When monoclinic TiSiO4 in #5 (+1.5% uniaxial strain along [001]) is calculated with rigid-ion Morse (force field), the volume is 19 Å³/atom.